Computed values

Calculations on tetragonal NpNiSi₃ [I4mm, tetragonal] with r²SCAN yield a ΔE_f of -0.60 eV/atom.
With r²SCAN, we obtain for ZrTa(PO4)3 [R3c] a ΔE_f of -2.85 eV/atom.
With r²SCAN, we obtain for orthorhombic Ag₃PO₄ [Pmn2₁, orthorhombic] a ΔE_f of -1.21 eV/atom. In the lab, Ag3PO4 (cubic, P-43n) shows a formation enthalpy of -1.28 eV/atom (298 K).
Calculations on rhombohedral Au₄Zn₂In [R3̄m, rhombohedral] with r²SCAN yield a ΔE_f of -0.15 eV/atom.
Calculations on LaMgGe2 [I41/amd] with r²SCAN yield a ΔE_f of -0.69 eV/atom.
With r²SCAN, we obtain for tetragonal Ta₄Nb₅V [P4/mmm, tetragonal] a ΔE_f of 0.01 eV/atom.
With r2SCAN+rVV10, we obtain for Na2UHf2Se6 [C2/m] a ΔE_f of -1.51 eV/atom.
Calculations on orthorhombic LaPt₂Sb [Pnma, orthorhombic] with r²SCAN yield a ΔE_f of -1.03 eV/atom.